Computed values

[MACE-MPA-0 (machine-learned potential)] Al2PAs [Pmn21]: compression modulus = 87 GPa
[PET-MAD-S 1.6 (machine-learned potential)] monoclinic Li2HgSiSSe3 [Cm]: compression modulus = 38 GPa
[DFT-PBEsol] monoclinic Lu3Ru2Zn4 [C2/m]: compression modulus = 99 GPa
[MACE-MPA-0 (machine-learned potential)] RbPrCdSe3 [Cmcm]: compression modulus = 19 GPa
[DFT-PBEsol] MgAuSb [P63mc]: compression modulus = 69 GPa
[MACE-MPA-0 (machine-learned potential)] Sc4NiPd2Zn [R-3m]: compression modulus = 89 GPa
[SevenNet-l3i5 (machine-learned potential)] Ba4GeTeIBr [Imma], Imma order with 100% unlike pairs: compression modulus = 22 GPa
[MACE-MPA-0 (machine-learned potential)] monoclinic Al4TeSe5 [C2]: compression modulus = 68 GPa
[DFT-r2SCAN] orthorhombic MgYAu2 [Amm2]: compression modulus = 81 GPa
[DFT-PBEsol] Cu2AuTe6 [P-31m]: compression modulus = 77 GPa
[MACE-MPA-0 (machine-learned potential)] monoclinic CuBa2Fe2N3 [C2/c]: compression modulus = 62 GPa
[DFT-PBEsol] tetragonal TiPd [P4/nmm], at the lattice parameters of TiAg: compression modulus = 92 GPa
[EAM (force field)] cubic CoAu3 [Pm-3m] (remark: not the ground state): compression modulus = 180 GPa
[PET-OMAD-S (machine-learned potential)] rhombohedral Ba2BiBr [R-3m], at the lattice parameters of Ba2BiI: compression modulus = 13 GPa
[PET-OMat-S (machine-learned potential)] monoclinic PtPd2NiGe4 [Pm]: compression modulus = 125 GPa
[DFT-r2SCAN] tetragonal V3Pd2Pt [P4/mmm]: compression modulus = 230 GPa
[SevenNet-0 (machine-learned potential)] V2MoSi [Ama2]: compression modulus = 214 GPa
[DFT-PBEsol] monoclinic CoAg3Cu4 [P2/m]: compression modulus = 149 GPa
[SevenNet-l3i5+D3(BJ) (machine-learned potential)] AuBi3O6 [P2/m]: compression modulus = 78 GPa
[PET-OMAD-S (machine-learned potential)] orthorhombic InAl2P2Sb [Imm2]: compression modulus = 66 GPa
[DFT-r2SCAN] tetragonal TaAg3 [I4/mmm], at the lattice parameters of TaPd3: compression modulus = 264 GPa
[MACE-MPA-0 (machine-learned potential)] rhombohedral NbAl5 [R32]: compression modulus = 131 GPa
[DFT-r2SCAN] cubic Y3HfO [Pm-3m]: compression modulus = 79 GPa
[SevenNet-l3i5 (machine-learned potential)] monoclinic CaGeAs2O8 [C2/m]: compression modulus = 61 GPa